Q: What does PBEsol give for Au substituting for Pd (8-fold site) in BaPd3Ga4 (space group P4/mmm) (8.33% Au)?
A: The density of states N(E) averaged over approximately E_F ± 0.4 eV is 0.460 states/eV per atom.

Task: estimate the r²SCAN-L result for monoclinic Au6 Mn2 Pd3 (space group C2/m).
Answer: density of states N(E) averaged over approximately E_F ± 0.4 eV 0.368 states/eV per atom, spin polarisation near the Fermi level -22.56 % and max. atomic spin moment m_s 4.083 Bohr magnetons

Task: estimate the r2SCAN result for trigonal Hf6 In2 N1 (space group P-3m1).
Answer: density of states N(E) averaged over approximately E_F ± 0.4 eV 0.771 states/eV per atom

Q: What does PBEsol give for Ti incorporated on the Sc sublattice in trigonal Cu2 Ga2 Sc1 Y1 (space group P-3m1) (substitution level 1/6)?
A: The density of states N(E) averaged over approximately E_F ± 0.4 eV is 0.594 states/eV per atom.

Task: estimate the r²SCAN+rVV10 result for tetragonal Fe1 Ga5 Zr1 (space group P4/mmm).
Answer: density of states N(E) averaged over approximately E_F ± 0.4 eV 0.368 states/eV per atom

Task: estimate the r2SCAN result for Y incorporated on the Zr sublattice in hexagonal Ga1 Pt1 Zr1 (space group P-62c) (substitution level 1/12).
Answer: density of states N(E) averaged over approximately E_F ± 0.4 eV 0.356 states/eV per atom

Q: What does PBEsol give for Br incorporated on the Se sublattice in tetragonal Ca1 La1 Se2 (space group I41/amd) (substitution level 1/16)?
A: The density of states N(E) averaged over approximately E_F ± 0.4 eV is 0.416 states/eV per atom.

Q: What does r2SCAN give for a neutral Sc-on-Pd antisite defect (site 3 of 5) in tetragonal Pd14 Sc1 V1 (space group P4/mmm) (32 atoms/cell)?
A: The density of states N(E) averaged over approximately E_F ± 0.4 eV is 0.925 states/eV per atom, the spin polarisation near the Fermi level is 15.76 %, the net spin magnetic moment per cell is 3.459 Bohr magnetons and the max. atomic spin moment m_s is 1.768 Bohr magnetons.

Task: estimate the r2SCAN result for CeMnSi (space group P4/nmm).
Answer: density of states N(E) averaged over approximately E_F ± 0.4 eV 1.687 states/eV per atom

Task: estimate the HSE06 result for a neutral vacant Ag site (site 1 of 5) in tetragonal Ag5 Cu4 (space group I4mm) (36 atoms/cell).
Answer: density of states N(E) averaged over approximately E_F ± 0.4 eV 0.235 states/eV per atom

Q: What does HSE06 give for a neutral Ge-on-Ni antisite in Ni2HfGe2 (space group I4/mmm) (25-atom cell)?
A: The density of states N(E) averaged over approximately E_F ± 0.4 eV is 0.262 states/eV per atom.

Task: estimate the SG4 result for tetragonal Al2 Hf1 V1 (space group P4/mmm).
Answer: density of states N(E) averaged over approximately E_F ± 0.4 eV 0.791 states/eV per atom